First-principles data

compound  symmetry  case  theory  remark  work function Φ [eV]
CaMg₆Y₂  #191  (112̄0) surface plane, 13.5 Å thick layer  optB88-vdW  -  3.78
CeCuOTe  P4/nmm  (101) surface, 11.1 Å film  GGA-PBEsol  -  3.54
NbIr  -  (101) film, about 9 Å thick, with Mn for the outermost Nb  HSE  -  4.33
Mn₂Bi₃  -  (0001) surface slab, thickness of about 9 Å, with substitution of the outermost Mn by Cr  AM05  -  3.31
LaFeSi2  Cmcm  (100) surface, 6.2 Å film  HSE  -  3.80
TiCo  #62  (1 0 0) surface plane, 5.2 Å thick layer  GGA-PBEsol  -  3.43
SrAgAl₂Si  #44  (0 1 0) surface plane, 6.6 Å thick layer  HSE12s  doubtful  3.68
Ti₂VSi₂Ge  #65  (1 0 0) surface plane, 10.6 Å thick layer  GGA-PBEsol  -  4.08
NbWMoSe₆  #8  2D form, thickness 1 layer  optB88-vdW  -  5.50
RuWO₅  #51  (1 1 0) surface plane, 6.7 Å thick layer  GGA-PBEsol  -  5.39
MgFe₂  #194  (101̄0) surface plane, 12.4 Å thick layer  r2SCAN+rVV10  -  3.91
CoAuCu₄Sn₆  #164  (101̄0) surface plane, 10.6 Å thick layer  HISS  -  4.42
YbH2O2Cl  P21/m  (010) surface, 7.0 Å film  GGA-PBEsol  -  6.80
RuB₂  -  (110) surface slab, thickness of about 7 Å, with substitution of the outermost B by P  GGA-PBEsol  -  5.02
NiCu  -  (001) film, about 12 Å thick, with Ru for the outermost Cu  GGA-PBEsol  -  5.03
Sr3Rh4Zn2  -  (001) film, about 8 Å thick (on the ordered crystal's own axes), with Pt for the outermost Rh  r²SCAN  -  2.86
TiCu₈  #139  (1 0 0) surface plane, 7.7 Å thick layer  HSE  -  4.52
Y₃Ni₂Zn  #123  (1 0 1) surface plane, 12.9 Å thick layer  GGA-PBEsol  -  3.55
ThCuPO  #129  (1 0 0) surface plane, 11.6 Å thick layer  r²SCAN  -  3.21
Mg₈In₃  #12  (1 1 0) surface plane, 8.1 Å thick layer  mBEEF  -  3.56
Y₆Ga₂Al  #189  (101̄0) surface plane, 13.5 Å thick layer  LDA  -  3.01
Ti2Al  P63/mmc  (10-10) surface, 3.9 Å film  HSE12s  -  3.98
CoNi₂  #71  (0 0 1) surface plane, 7.3 Å thick layer  HISS  doubtful: the cells may be in different spin or electronic states, so their differences needn't come from the stated change  4.29
Zr₃CuAl₃Si₂  #189  (101̄0) surface plane, 5.8 Å thick layer  r²SCAN  -  3.45